Calculated properties

[r²SCAN+rVV10] atomic Cu on a single HfSe2 sheet (1T polytype, isolated adatom) (remark: may depend on the cell and k-mesh): minimum adatom–Se distance at the TS of the lowest-barrier hop = 2.23 Å, transition-state height above the clean surface's topmost atom, for the lowest-barrier hop = 0.86 Å, q_Bader at the saddle point of the easiest hop = 0.37 e, magnitude of the adatom's Hirshfeld magnetic moment (spin only) at the easiest hop's transition state = 0.00 μ_B
[optB86b-vdW on r²SCAN geometries] TiSi2 (Cmcm), dissolved Co, rich limits set by the pure elements or spontaneous vacancies, ignoring other compounds (remark: the same calculation in r2SCAN missed its lab check): equilibrium activation energy Q for diffusion via Si vacancies in the Ti-rich limit, measured from its lowest-energy site = 1.37 eV, equilibrium activation energy Q for diffusion via Si vacancies in the Si-rich limit, measured from its lowest-energy site = 2.38 eV
[HISS] Al vacancy in the interfacial region of pseudomorphic Al0.5Ga0.5N on GaN(0001), 6.0-Å depth in Al0.5Ga0.5N relative to interface 2, where Al0.5Ga0.5N meets the (000-1) N-face of GaN, 4 bonds to N (remark: one site in one model; a broken-symmetry spin state; the same calculation in HSE06 missed its lab check): disproportionation energy U_eff for 2 D^q → D^(q+1) + D^(q−1), q = 0 = 0.25 eV
[PBE0-D3(BJ)//ωB97X-D3(BJ)] bimolecular gas-phase exchange AlHF2 + SiH4 → AlH2F + SiH3F (remark: not checked against measurements): ΔH_rxn at 298 K = 62.5 kJ mol⁻¹